* beta-Nb2C (space group P-31m): r²SCAN states at the Fermi level per eV per atom of its element (Nb 4d) 0.48, states at the Fermi level per eV per atom of its element (C 2p) 0.065